Simulation summary

Task: estimate the DFT (PBEsol) result for Ga2Al2AsSb3 in C2, No. 5.
Answer: bulk elastic modulus 57 GPa

Q: What does DFT (r2SCAN) give for Sc2TiGe in Cmcm, No. 63 (fixed TiNb2Ge cell)?
A: The bulk elastic modulus is 144 GPa.

Task: estimate the PET-OMat-S (machine-learned potential) result for Sc2ZrTaN4 in P2/m.
Answer: bulk elastic modulus 233 GPa

Q: What does DFT (PBEsol) give for VIr3Ga2 in P4/mmm, No. 123 (under 5 GPa)?
A: The bulk elastic modulus is 284 GPa.

Q: What does DFT (LDA) give for VGe2 in I4/mmm, No. 139?
A: The bulk elastic modulus is 149 GPa.

Task: estimate the DFT (PBEsol) result for Rb2AlF6 in P-3m1, No. 164 (under 15 GPa).
Answer: bulk elastic modulus 102 GPa

Task: estimate the BLYP result for Rb2SiH6 in Fm-3m, No. 225.
Answer: bulk elastic modulus 15 GPa

Task: estimate the DFT (PBEsol) result for NaTlIn2Cl4 in P2/m, No. 10.
Answer: bulk elastic modulus 23 GPa